Calculated properties

According to r2SCAN+SOC, CaCuTe3Y (space group P2_1/m) (remark: The undoped crystal's own electrons and holes change the coefficient by 10 μV/K or more up to 10¹⁸ per cm³ at 600 K and up to 10¹⁹ at 900 K, and the second set's often at heavier doping and lower temperature too. Those values, of which some even have their sign reversed, hang on the gap, and on giving electrons and holes the same relaxation time. r2SCAN usually makes a gap too narrow. HSE06 gives these bands a gap of 0.91 eV) has a Seebeck coefficient α without doping (third most conductive axis, T = 300 K) of 791 uV/K, a Seebeck coefficient α without doping (third most conductive axis, T = 600 K) of 526 uV/K and a Seebeck coefficient α without doping (third most conductive axis, T = 900 K) of 454 uV/K.
At the r2SCAN+rVV10 level, hexagonal lanthanum trichloride (at 600 K) shows a lattice thermal conductivity (κl) along [100] of 1.2 W m-1 K-1, a phonon thermal conductivity along b of 1.2 W m-1 K-1 and a κL,c of 1.9 W m-1 K-1.
At the HSE06+SOC level, mobile electrons in C6H4Cu2N4S2 (space group P2_1/c) shows an absolute Seebeck coefficient S(T = 600 K) at doping level N = 1e+18 cm⁻³ of -757 uV/K, an absolute Seebeck coefficient S(T = 600 K) at doping level N = 1e+19 cm⁻³ of -558 uV/K, an absolute Seebeck coefficient S(T = 600 K) at doping level N = 1e+20 cm⁻³ of -359 uV/K and an absolute Seebeck coefficient S(T = 600 K) at doping level N = 1e+21 cm⁻³ of -154 uV/K.
At the r2SCAN+U level, Mn2FeCr3O8 (space group R-3m) (at 300 K) shows an a-axis κph within one 100 nm crystallite of 12 W m-1 K-1, a lattice thermal conductivity κL of an individual 100 nm crystallite along the b axis of 12 W m-1 K-1 and a κL along c in a single 100 nm grain of 11 W m-1 K-1.